r2SCAN+rVV10 predicts that the band of the Si-O stretch of O bonded to Hf and Si (one mode per cell) at the reacting site after the step O-H* + Hf(MeCp)2Me(OMe) → O-Hf(MeCp)2Me* + MeOH on (101) surface of α-cristobalite SiO2 with 4.9 Q³ silanols/nm² (computational cell 1.6 nm² in area) (remark: the product may have lower forms) has a d_avg of the bonds involved in the stretching mode of 1.598 Å, an interatomic force constant along the bond axis, from the Cartesian Hessian of 28.2 eV/Å² and a contribution of the assigned motion to the band of 74 %.